Calculations on one CH4 molecule in non-crystalline Si$_{4}$O$_{5}$N$_{2}$ (site of lowest insertion energy in one supercell, nearest atom of the unperturbed glass 3.24 Å from its center, tightest contact H–O 2.46 Å, thermal motion neglected) with r²SCAN+rVV10 (remark: a learned potential made the glass) yield a Bader charge of the molecule of -0.01 e, a longest bond length in the molecule of 1.092 Å, a largest displacement of an atom of the glass of 0.05 Å and a strain energy of the glass of 0.01 eV.
With r²SCAN+rVV10, we obtain for one CO2 molecule in non-crystalline SiO$_{2}$ (at the top of the barrier for crossing a ring of 9 Si and 9 O at one periodic cell's bottleneck, centred 2.19 Å from the nearest atom of the undisturbed structure, closest gas–glass contact C–O 2.53 Å) (remark: a learned potential made the glass) a Bader charge of the molecule of -0.04 e, a longest bond length in the molecule of 1.170 Å, a largest displacement of an atom of the glass of 0.59 Å and a strain energy of the glass of 0.55 eV.
With r²SCAN+rVV10, we obtain for one HF molecule in BPSG with an atomic ratio B:P:Si = 3:2:14 (modeled as Si$_{28}$B$_{6}$P$_{4}$O$_{75}$) (transition state at the bottleneck of one cell, in a ring of 8 Si, 2 B and 10 O atoms, centered 2.28 Å from the nearest atom of the unperturbed glass, shortest contact H–O 1.49 Å) (remark: the glass is a bond-switching model; for the intact gas, which may also react with the glass) a Bader charge of the molecule of -0.05 e, a bond length in the molecule of 0.965 Å, a largest displacement of an atom of the glass of 0.38 Å and a strain energy of the glass of 0.36 eV.
Calculations on one N2 molecule in non-crystalline HfSiO$_{4}$ (transition state at the bottleneck of one cell, in a ring of 2 Hf, 6 Si and 8 O atoms, centered 1.5 Å from the nearest atom of the unperturbed glass, shortest contact N–O 2.46 Å) with r²SCAN+rVV10 (remark: a learned potential made the glass; bonds of the glass change) yield a Bader charge of the molecule of -0.03 e, a bond length in the molecule of 1.113 Å, a largest displacement of an atom of the glass of 1.26 Å, a strain energy of the glass of 0.61 eV and a strain energy that stays once the gas is removed of 0.26 eV.
With r²SCAN+rVV10, we obtain for one H2O molecule in organosilicate glass (SiCOH) with 25% of its bridges as Si-CH$_{2}$-Si (Si$_{32}$C$_{16}$O$_{48}$H$_{32}$ model) (site of lowest insertion energy in one supercell, nearest atom of the unperturbed glass 2.26 Å from its center, tightest contact H–O 1.95 Å, thermal motion neglected) (remark: the glass is a bond-switching model) a Bader charge of the molecule of -0.02 e, a longest bond length in the molecule of 0.973 Å, a largest displacement of an atom of the glass of 0.18 Å and a strain energy of the glass of 0.04 eV.
Calculations on one H2O molecule in hydrogenated amorphous silicon nitride (a-SiN:H, 20 at.% H, Si$_{44}$N$_{62}$H$_{26}$ supercell) (site of lowest insertion energy in one supercell, nearest atom of the unperturbed glass 2.12 Å from its center, tightest contact H–N 1.88 Å, thermal motion neglected) with r²SCAN+rVV10 (remark: the glass is a bond-switching model; for the intact gas, which may also react with the glass) yield a Bader charge of the molecule of -0.03 e, a longest bond length in the molecule of 0.986 Å, a largest displacement of an atom of the glass of 0.28 Å and a strain energy of the glass of 0.16 eV.
Calculations on one H2 molecule in hydrogenated amorphous silicon carbide (SiC:H) with 42% H (modelled as Si40C44H60) (at one cell's bottleneck, centred 1.23 Å from the nearest atom of the undisturbed glass, closest contact H to H 1.76 Å, at the transition state) with r²SCAN+rVV10 (remark: the glass is a bond-switching model) yield a Bader charge of the molecule of -0.02 e, a bond length in the molecule of 0.743 Å, a largest displacement of an atom of the glass of 1.10 Å and a strain energy of the glass of 0.13 eV.
With r²SCAN+rVV10, we obtain for one CO molecule in hydrogenated amorphous silicon carbonitride (a-SiCN:H, 21 at.% H, Si$_{46}$N$_{32}$C$_{26}$H$_{28}$ cell) (at the saddle point of the hop through one cell's limiting aperture, centered 1.66 Å from the closest atom of the undeformed glass, nearest contact C–H 1.96 Å) (remark: the glass is a bond-switching model; for the intact gas, which may also react with the glass; the gas reacts beyond the saddle) a Bader charge of the molecule of -0.12 e, a bond length in the molecule of 1.142 Å, a largest displacement of an atom of the glass of 1.47 Å and a strain energy of the glass of 0.38 eV.
Calculations on one NH3 molecule in FSG (SiOF) with 7 at.% F (modeled as Si$_{36}$F$_{8}$O$_{68}$) (site of lowest insertion energy in one supercell, nearest atom of the unperturbed glass 2.38 Å from its center, tightest contact N–Si 2.05 Å, thermal motion neglected) with r²SCAN+rVV10 (remark: the glass is a bond-switching model) yield a Bader charge of the molecule of 0.06 e, a longest bond length in the molecule of 1.023 Å, a largest displacement of an atom of the glass of 0.39 Å and a strain energy of the glass of 1.16 eV.
With r²SCAN+rVV10, we obtain for one N2 molecule in hydrogenated amorphous silicon carbonitride (SiCN:H) with 39% H (modelled as Si36N22C28H54) (at one cell's bottleneck, in a ring of 12 Si, 5 C and 7 N atoms, centred 1.42 Å from the nearest atom of the undisturbed glass, closest contact N to H 2.06 Å, at the transition state) (remark: the glass is a bond-switching model) a Bader charge of the molecule of -0.05 e, a bond length in the molecule of 1.112 Å, a largest displacement of an atom of the glass of 1.19 Å and a strain energy of the glass of 0.76 eV.
Calculations on one H2O molecule in hydrogenated amorphous carbon (a-C:H) with 36% H (modelled as C96H54) (at one cell's bottleneck, in a ring of 21 C atoms, centred 1.31 Å from the nearest atom of the undisturbed glass, closest contact H to C 1.73 Å, at the transition state) with r²SCAN+rVV10 (remark: the glass is a bond-switching model; for the intact gas, which may also react with the glass) yield a Bader charge of the molecule of -0.04 e, a longest bond length in the molecule of 0.970 Å, a largest displacement of an atom of the glass of 0.81 Å and a strain energy of the glass of 0.57 eV.
With r²SCAN+rVV10, we obtain for one CO2 molecule in P-doped silica glass (PSG, atomic P/Si = 1/8, Si$_{32}$P$_{4}$O$_{74}$ supercell) (site of lowest insertion energy in one supercell, nearest atom of the unperturbed glass 2.7 Å from its center, tightest contact C–O 2.86 Å, thermal motion neglected) (remark: the glass is a bond-switching model; bonds of the glass change) a Bader charge of the molecule of -0.02 e, a longest bond length in the molecule of 1.169 Å, a largest displacement of an atom of the glass of 1.91 Å and a strain energy of the glass of 0.03 eV.
With r²SCAN+rVV10, we obtain for one triplet O2 molecule in porous OSG (SiCOH) network of composition Si$_{27}$C$_{18}$O$_{45}$H$_{54}$ with three Si atoms for every two methyl groups (at the saddle point of the hop through one cell's limiting aperture, centered 2.62 Å from the closest atom of the undeformed glass, nearest contact O–H 2.75 Å) (remark: the glass is a bond-switching model; the search can miss sites where the gas takes an electron or reacts; a lower path may be missing; the top is approximate, as no saddle converged) a Bader charge of the molecule of -0.01 e, a share of the free molecule's spin that stays on it of 1, a bond length in the molecule of 1.225 Å, a largest displacement of an atom of the glass of 0.26 Å and a strain energy of the glass of 0.00 eV.
Calculations on one CO2 molecule in SiBCN glass (H atomic fraction 8%, model stoichiometry Si$_{28}$B$_{24}$N$_{54}$C$_{8}$H$_{10}$) (site of lowest insertion energy in one supercell, nearest atom of the unperturbed glass 2.62 Å from its center, tightest contact O–H 2.07 Å, thermal motion neglected) with r²SCAN+rVV10 (remark: the glass is a bond-switching model; for the intact gas, which may also react with the glass) yield a Bader charge of the molecule of -0.06 e, a longest bond length in the molecule of 1.169 Å, a largest displacement of an atom of the glass of 0.12 Å and a strain energy of the glass of 0.04 eV.
With r²SCAN+rVV10, we obtain for one CH4 molecule in amorphous carbon-doped silicon oxide (SiCOH) with a methyl/Si molar ratio of one third (represented by Si$_{30}$C$_{10}$O$_{55}$H$_{30}$) (at rest in the lowest-energy site of one cell, centered 3.07 Å from the nearest atom of the pristine glass, shortest H–H contact 2.87 Å) (remark: the glass is a bond-switching model) a Bader charge of the molecule of 0.00 e, a longest bond length in the molecule of 1.093 Å, a largest displacement of an atom of the glass of 0.06 Å and a strain energy of the glass of 0.00 eV.
With r²SCAN+rVV10, we obtain for one H2 molecule in amorphous SiO$_{2}$ with one OH group per six Si atoms (Si$_{36}$O$_{75}$H$_{6}$ model) (at rest in the lowest-energy site of one cell, centered 2.91 Å from the nearest atom of the pristine glass, shortest H–H contact 2.71 Å) (remark: the glass is a bond-switching model) a Bader charge of the molecule of 0.00 e, a bond length in the molecule of 0.746 Å, a largest displacement of an atom of the glass of 0.02 Å and a strain energy of the glass of 0.00 eV.
Calculations on one NO molecule in amorphous silicon oxycarbide with 9% C and no H (modelled as Si42C10O64) (at one cell's lowest site, centred 3.04 Å from the nearest atom of the undisturbed glass, closest contact N to O 2.99 Å, at rest) with r²SCAN+rVV10 (remark: the glass is a bond-switching model; the search can miss sites where the gas takes an electron or reacts) yield a Bader charge of the molecule of -0.01 e, a share of the free molecule's spin that stays on it of 0.97, a bond length in the molecule of 1.165 Å, a largest displacement of an atom of the glass of 0.04 Å and a strain energy of the glass of 0.01 eV.
With r²SCAN+rVV10, we obtain for one CO molecule in amorphous SiOCN with 11% H (modelled as Si40O40N18C10H14) (at one cell's lowest site, centred 3.15 Å from the nearest atom of the undisturbed glass, closest contact O to H 2.95 Å, at rest) (remark: the glass is a bond-switching model; for the intact gas, which may also react with the glass) a Bader charge of the molecule of 0.00 e, a bond length in the molecule of 1.137 Å, a largest displacement of an atom of the glass of 0.02 Å and a strain energy of the glass of 0.00 eV.
Calculations on one H2O molecule in non-crystalline Y$_{2}$O$_{3}$ (site of lowest insertion energy in one supercell, nearest atom of the unperturbed glass 2.45 Å from its center, tightest contact H–O 1.54 Å, thermal motion neglected) with r²SCAN+rVV10 (remark: a learned potential made the glass; for the intact gas, which may also react with the glass) yield a Bader charge of the molecule of -0.11 e, a longest bond length in the molecule of 1.034 Å, a largest displacement of an atom of the glass of 0.19 Å and a strain energy of the glass of 0.43 eV.
With r²SCAN+rVV10, we obtain for one H2 molecule in amorphous sp² network of BN (site of lowest insertion energy in one supercell, nearest atom of the unperturbed glass 2.85 Å from its center, tightest contact H–B 2.69 Å, thermal motion neglected) (remark: the glass is a bond-switching model; for the intact gas, which may also react with the glass) a Bader charge of the molecule of -0.01 e, a bond length in the molecule of 0.749 Å, a largest displacement of an atom of the glass of 0.03 Å and a strain energy of the glass of 0.00 eV.
With r²SCAN+rVV10, we obtain for one H2 molecule in non-crystalline TiO$_{2}$ (site of lowest insertion energy in one supercell, nearest atom of the unperturbed glass 2.33 Å from its center, tightest contact H–O 2.35 Å, thermal motion neglected) (remark: a learned potential made the glass) a Bader charge of the molecule of -0.01 e, a bond length in the molecule of 0.742 Å, a largest displacement of an atom of the glass of 0.11 Å and a strain energy of the glass of 0.05 eV.
Calculations on one CH4 molecule in carbon-doped oxide (SiCOH) with one CH3 per Si (amorphous Si$_{22}$C$_{22}$O$_{33}$H$_{66}$ model) (TS at the bottleneck of a single cell, center 1.88 Å from the nearest atom of the guest-free glass, closest contact d(H···H) = 2.06 Å) with r²SCAN+rVV10 (remark: the glass is a bond-switching model; what the saddle joins is unconfirmed; the top is approximate, as no saddle converged) yield a Bader charge of the molecule of 0.00 e, a longest bond length in the molecule of 1.091 Å, a largest displacement of an atom of the glass of 1.66 Å and a strain energy of the glass of 0.41 eV.